Crystal  Case  Functional  Mean bond distance of the stretching bonds [Å]
α-cristobalite SiO2(101) with 4.9 single silanols per nm²  band of the Si-O stretch of OH bonded to Si (mixed with the motion of the slab's own bonds; bend of OH bonded to Si; the higher in wavenumber of 2 such; 5 modes per cell) at the reacting site before the step Sn-O-H* + HfCl4 → Sn-O-HfCl3* + HCl (earlier: SnCl4 binds at O-H and loses Cl as HCl, then H2O replaces the grafted group's Cl with OH, releasing HCl (three times)), 1.6 nm² cell  rev-vdW-DF2  1.632